Computed values

With DFT-r2SCAN, we obtain for thorium impurity at the CSL Σ9 (114)[1-10] symmetric tilt boundary in fcc iridium (most stable site, one solute atom per 1.25 nm²) a shortest Th-Ir distance from the solute of 2.78 Å, a Bader charge of the Th solute of 1.87 e and a Voronoi volume of the Th solute of 18.3 Å³.
With DFT-r2SCAN, we obtain for Th at the coincidence interface of Ir(111) with bcc Ta(110) (most stable site, one solute atom per 0.77 nm², matched at 6:5 surface cells, rotated by 19.5°, Ta strained by 0.8% and -1.3%) (remark: an idealized interface, with no sites tried inside the Ta) a shortest Th-Ir distance from the solute of 2.76 Å, a Bader charge of the Th solute of 1.71 e and a Voronoi volume of the Th solute of 16.3 Å³.